Simulation summary

Ta₁₂Li₃O₃₁ in Pm by DFT (r2SCAN) => elastic shear modulus 81 GPa, Young modulus 207 GPa
SmZrSn in I4/mmm by DFT (r2SCAN) => elastic shear modulus 40 GPa, Young modulus 101 GPa
InSc₂S in R-3m by r2SCAN+rVV10 => elastic shear modulus 48 GPa, Young modulus 120 GPa
Hf4RhHg in P4/mmm by DFT-PBEsol => elastic shear modulus 55 GPa, Young modulus 145 GPa
Mg₃Mn₅O₁₆B₄ in P1 by DFT (r2SCAN) => elastic shear modulus 66 GPa, Young modulus 169 GPa
SrLi₂Br₄ in C2/m by r2SCAN+rVV10 => elastic shear modulus 5 GPa, Young modulus 14 GPa
SnPbCa₂Te₄ in R-3m by r2SCAN+rVV10 => elastic shear modulus 26 GPa, Young modulus 65 GPa
W₄Ta₃ in I4/mmm by DFT (r2SCAN) => elastic shear modulus 113 GPa, Young modulus 297 GPa
MgZn3S4 in P-43m by DFT (r2SCAN) => elastic shear modulus 30 GPa, Young modulus 80 GPa
Ga₂BaAs₂O₇ in R32 by DFT (r2SCAN) => elastic shear modulus 20 GPa, Young modulus 55 GPa
ZrCa₄O₆ in R-3c by DFT (r2SCAN) => elastic shear modulus 44 GPa, Young modulus 114 GPa
Sr2RhC2 in P-3m1 by DFT (r2SCAN) => elastic shear modulus 24 GPa, Young modulus 64 GPa
MgCu₂SiSe₂S₂ in Pmn2₁ by r2SCAN+rVV10 => elastic shear modulus 27 GPa, Young modulus 73 GPa
spinel Rh₂MgO₄ by r2SCAN+U => elastic shear modulus 58 GPa, Young modulus 157 GPa
GaTi₆Sb in Amm2 by DFT (r2SCAN) => elastic shear modulus 53 GPa, Young modulus 139 GPa
Th2N2Te in I4/mmm by DFT (r2SCAN) => elastic shear modulus 41 GPa, Young modulus 107 GPa
BiCu₄P₁₀ in R3m by DFT (r2SCAN) => elastic shear modulus 52 GPa, Young modulus 131 GPa
Cu₃AsSe₂S₂ in Pmn2₁ by DFT (r2SCAN) => elastic shear modulus 32 GPa, Young modulus 83 GPa
GaPtLi₂ in F-43m by DFT (r2SCAN) => elastic shear modulus 37 GPa, Young modulus 97 GPa
GaInAg₂Te₄ in I-4 by DFT (r2SCAN) => elastic shear modulus 16 GPa, Young modulus 42 GPa
Sr3Ir4Ga4 in I-43m by DFT (r2SCAN) => elastic shear modulus 46 GPa, Young modulus 121 GPa
MgCa₂Na₄Si₂N₆ in C2/m by DFT (r2SCAN) => elastic shear modulus 57 GPa, Young modulus 143 GPa
Sn₂Hf₅ in Cmcm by r2SCAN+rVV10 => elastic shear modulus 45 GPa, Young modulus 119 GPa
Tc₂MoHf in Fm-3m by DFT (r2SCAN) => elastic shear modulus 114 GPa, Young modulus 296 GPa
IrTiGe in Pnma by DFT (r2SCAN) => elastic shear modulus 82 GPa, Young modulus 217 GPa
HgCu₂SiSe₂S₂ in C2 by DFT (r2SCAN) => elastic shear modulus 28 GPa, Young modulus 74 GPa
Mo₃W in Fm-3m by DFT (r2SCAN) => elastic shear modulus 136 GPa, Young modulus 352 GPa
CdAg₂SiSeS₃ in Pmn2₁ by r2SCAN+rVV10 => elastic shear modulus 14 GPa, Young modulus 40 GPa
Na5GaGe2 in Ibam by DFT (r2SCAN) => elastic shear modulus 10 GPa, Young modulus 26 GPa
TiY₃N₄ in Cmmm by DFT (r2SCAN) => elastic shear modulus 140 GPa, Young modulus 337 GPa
NbSbO₅ in C2/c by r2SCAN+rVV10 => elastic shear modulus 105 GPa, Young modulus 271 GPa
Ir₇Y₄Si₆ in Im-3m by DFT (r2SCAN) => elastic shear modulus 108 GPa, Young modulus 268 GPa